Within LAK ΔSCF on r²SCAN geometries, a metal with a share of the trapped electrons at an O vacancy holding one H (charge -1; with two electrons trapped on metals) in melt-quenched amorphous InGaZnO4 (quench rate 270 K/ps) (remark: not checked against measurements; a learned potential made the glass; most sites may ionize in a larger cell; some sites aren't minima in HSE06; most sites include a lasting rearrangement of the glass; most sites are probably less stable than at charge +1) is found to have a scatter (1σ) of the core-level In 3d binding-energy shift (over 25 sites where that is In) of 0.39 eV.